Computed values

Formula; Space group; System; Functional; Remark; Result
Sn2GeSi; No. 24; -; PET-OMAD-S (machine-learned potential); -; formation energy from the elements 0.08 eV per atom
Y6C3Se2S; No. 12; -; SevenNet-l3i5 (machine-learned potential); -; "Hill shear modulus 60.53 GPa; Hill-averaged Young's modulus 150.8 GPa; maximum phonon frequency at Γ (simulation cell) 410.6 1/cm; ΔE_mix vs. R-3m Y2CS and R-3m Y2CSe 6.994 meV per atom; VRH Poisson's ratio 0.246; polycrystalline longitudinal sound velocity 5.827 km/s"
Sc2TiGeC; P4/mmm; -; HSE06; -; "density of electronic states g(E) within roughly 0.2 eV on either side of the Fermi level 0.528 states/eV per atom; Hill shear modulus 94.51 GPa; Hill-averaged Young's modulus 227.9 GPa; elastic constant C11 275.2 GPa; elastic constant C12 32.53 GPa; elastic constant C13 57.82 GPa"
B2 CoGa; -; +2% strain along [001], no Poisson relaxation; r²SCAN; doubtful: the average over energy may be far from the value at the Fermi level itself, and can even change the other way; "density of electronic states g(E) within roughly 0.2 eV on either side of the Fermi level 0.618 states/eV per atom; mean Fermi speed 2.656 10⁵ m/s"
Hf3Sb; No. 223; -; PET-MAD-S 1.6 (machine-learned potential); -; "Hill shear modulus 53.21 GPa; Hill-averaged Young's modulus 138.4 GPa; elastic constant C11 224.8 GPa; elastic constant C12 60.96 GPa; elastic constant C44 39.58 GPa; VRH Poisson's ratio 0.300"
Cs2AuAs; No. 63; -; PBEsol; -; "reciprocal of the direction-averaged inverse hole effective mass 0.805 m_0; Hill shear modulus 6.06 GPa; Hill-averaged Young's modulus 16.31 GPa; VRH Poisson's ratio 0.346; polycrystalline longitudinal sound velocity 2.009 km/s"
Fe2Ni2Al; No. 166; -; r²SCAN; -; "density of electronic states g(E) within roughly 0.2 eV on either side of the Fermi level 0.798 states/eV per atom; spin polarization P close to the Fermi level -61.92 %; highest spin magnetic moment among all atomic sites 2.851 μ_B"
ZrCu2Ge2; No. 139; -; PBEsol; -; "elastic constant C33 205.2 GPa; elastic constant C44 30.60 GPa; VRH Poisson's ratio 0.361; polycrystalline longitudinal sound velocity 4.938 km/s; shear sound speed (polycrystalline) 2.300 km/s; Debye temperature from elastic wave velocities 311.8 K"
K4HgSb2; No. 166; -; r²SCAN; -; "theoretical density 3.198 g/cm3; average nearest-neighbour interatomic distance 3.192 Å; lattice parameter along the a axis 6.017 Å; cell length c 29.84 Å; mean radius of the first coordination shell around the potassium site 3.905 Å"
Lu2Si2Se7; No. 12; -; N12; doubtful: it includes the strain energy of another functional's geometry; formation energy from the elements -0.77 eV per atom
NaLaScNbO6; No. 146; -; PBEsol; -; formation energy from the elements -3.05 eV per atom
K4OBrI; No. 107; -; HSE06; -; formation energy from the elements -1.49 eV per atom